DFT results

α-cristobalite SiO2(101) with 4.9 single silanols per nm², C atom (bonded to 3 H and Al; one of 5 alike) of intact adsorbed Al2Me6, coverage 0.61 per nm²
functional: r2SCAN+rVV10
remark: partly dissociated, with a bond stretched by over 18%
C-H bond length (min): 1.09 Å
longest C-H bond distance: 1.10 Å
d(C–Al): 1.96 Å
height relative to the topmost heavy atom of the surface before adsorption: 1.3 Å